| crystal | space group | case | method | remark | result |
|---|---|---|---|---|---|
| La3CoWO6S3 | P63/m | interstitial H, in the growth that favours it most | r2SCAN with HSE06 band edges | further charges may be stable | midgap formation energy 1.34 eV |
| InGaN2 | I-42d | Ga vacancy, in equilibrium with the phases into which the crystal would decompose | r2SCAN with HSE06 band edges | - | midgap formation energy 5.18 eV |
| monoclinic Fe$_7$Co | C2/m | (001) face, a half-occupied layer of Fe termination above Fe, Fe, Fe and Co | DFT-r2SCAN | - | outward shift δz of outer Fe atoms with respect to mid-slab -0.06 Å |
| trigonal K$_2$TeO$_3$ | P$\bar{3}$ | vacancy on the O sublattice | DD-RSH-CAM | - | double donor level (+2/+1) above E$_v$ 3.17 eV; double donor level (+2/+1) below E$_c$ 3.63 eV; donor level (+1/0) above E$_v$ 3.17 eV; donor level (+1/0) below E$_c$ 3.62 eV; acceptor level (0/-1) above E$_v$ 6.10 eV; acceptor level (0/-1) below E$_c$ 0.70 eV |
| hexagonal Ce$_5$AgSn$_3$ | P6$_3$/mcm | (10$\bar{1}$0) face, Sn termination above Ce | DFT-r2SCAN | - | WF 3.70 eV |
| SrBi2Ta2O9 | Cmc21 | - | r2SCAN+rVV10 | - | exfoliation energy per unit area 34.4 meV Å⁻²; E$_{exfoliation}$ 37 meV/atom; rigid-layer exfoliation energy 44.6 meV Å⁻²; ionisation energy of the monolayer 5.05 eV |
| orthorhombic Fe$_3$B$_4$ | Immm | (011) face, a half-occupied layer of Fe termination above B | DFT-r2SCAN | - | surface energy 2.84 J/m2 |
| monoclinic As$_2$Se$_2$S | C2/m | vacancy on the Se sublattice, site 4i at 0.48 0 0.72 | DFT-HSE06 | - | transition level (+2/-2) above E$_v$ 0.68 eV; transition level (+2/-2) below E$_c$ 0.43 eV |
| monoclinic WO$_2$Br$_2$ | Cc | - | DFT-HSE06 | - | calculated band gap energy E$_g$ of the free-standing monolayer 2.03 eV |
| α-Al$_2$O$_3$ | - | O-site C paired with Al-site C | PBE0 | C_Al–C_O(+5) may not be converged; the host may rearrange around C_Al–C_O(+5); C_O(+4) may not be converged; a level of C_Al–C_O may be missing | binding energy of the complex (C$_{Al}^{+1}$ + C$_{O}^{+4}$ -> (C$_{Al}$–C$_{O}$)$^{+5}$, positive means attraction) 2.89 eV |
| rhombohedral ScI$_3$ | R$\bar{3}$ | vacancy on the Sc sublattice | r2SCAN+rVV10 with HSE06 band edges | - | ZPL of the conduction-band-to-defect transition (initial charge state -2) 1.13 eV; relaxation energy for electron capture in charge state -2 0.78 eV; average phonon energy for electron capture in charge state -2 16 meV; lower limit on the Huang–Rhys factor for electron capture by a center of charge -2 48.8; classical ΔE$_b$ for nonradiative electron capture at charge -2 0.04 eV |
| Cr$_{0.267}$Pb$_{0.733}$Te | Fm$\bar{3}$m | configurationally random alloy | r2SCAN+rVV10 | - | average Pb–Te nearest-neighbor distance 3.23 Å; average Cr–Te nearest-neighbor distance 2.98 Å |
| Ba6In2O | Fm-3m | (111) surface, ending in Ba3In over O | DFT-r2SCAN | - | outward shift δz of outer Ba atoms with respect to mid-slab 0.03 Å; outward shift δz of outer In atoms with respect to mid-slab -0.40 Å |
| kesterite Cu$_2$ZnGeSe$_4$ | - | (110) face, CuZnSe$_2$ termination above CuGeSe$_2$, from the bulk band edges | DFT-HSE06 | - | E$_{vac}$ − E$_{VBM}$ 6.29 eV |
| CuIn3As2Se2 | P-4m2 | (001) surface, ending in half a plane of Cu over Se | r2SCAN+rVV10 | - | tensile surface stress τ averaged over in-plane directions 0.1 N/m |
| Tb3Cu3Sb4 | I-43d | Cu on Tb's site, in the growth that favours it most | r2SCAN with HSE06 band edges | further charges may be stable | midgap formation energy 1.48 eV |
| triclinic CuAuF$_4$ | P$\bar{1}$ | (011) face, a half-occupied layer of Cu termination above F | DFT-r2SCAN | - | surface energy 0.27 J/m2 |
| hexagonal UHCl$_2$ | P6$_3$/mmc | - | r2SCAN+rVV10 | - | formation energy -1.71 eV atom⁻¹ |
| monoclinic V$_5$Se$_4$ | C2/m | (001) face, Se termination above V | DFT-r2SCAN | - | tensile surface stress τ averaged over in-plane directions 0.0 N/m |
| monoclinic HfZrO$_4$ | Pc | Hf-site Mg paired with Hf-site Mg, an ordered alloy | DFT-HSE06 | the host may rearrange around Mg_Hf–Mg_Hf(0); the host may rearrange around Mg_Hf(0) | binding energy of the complex (Mg$_{Hf}^{0}$ + Mg$_{Hf}^{0}$ -> (Mg$_{Hf}$–Mg$_{Hf}$)$^{0}$, positive means attraction) 1.95 eV |
| cubic Cr$_3$Pt | Pm$\bar{3}$n | (111) face, a half-occupied layer of Pt termination above 3 Cr | DFT-r2SCAN | - | surface energy 2.10 J/m2 |
| wurtzite CdS | - | (11$\bar{2}$0) face, CdS termination above CdS | r2SCAN+rVV10 | - | outward shift δz of outer Cd atoms with respect to mid-slab -0.45 Å; outward shift δz of outer S atoms with respect to mid-slab 0.15 Å |
| monoclinic Cd$_2$Sn$_2$AsP$_3$ | C2 | vacancy on the Cd sublattice | DD-RSH-CAM | further charges may be stable | double donor level (+2/+1) above E$_v$ 0.32 eV; double donor level (+2/+1) below E$_c$ 0.68 eV; donor level (+1/0) above E$_v$ 0.40 eV; donor level (+1/0) below E$_c$ 0.60 eV; transition level (0/-2) above E$_v$ 0.54 eV; transition level (0/-2) below E$_c$ 0.46 eV |
| alpha-GaN | - | Ga-site Sn paired with Ga-site Fe | DFT-HSE06 | - | donor level (+1/0) above E$_v$ 2.24 eV; donor level (+1/0) below E$_c$ 0.95 eV |